Calculated properties

formula, space group, theory, ΘD (elastic) [K]
AlBSb₂, No. 160, PBEsol, 321.4